First-principles data

r2SCAN gives Zr3N (P6322) a shear modulus μ of 65 GPa and a Young's modulus (Y) of 170 GPa. PBEsol predicts that B20 iron germanide (P2_13, no. 198) has a mass density of 8.79 g/cm^3, an energy above the lowest-energy combination of other phases of 13 meV per atom and a total density of states (TDOS) at E_F of 0.78 per eV per atom.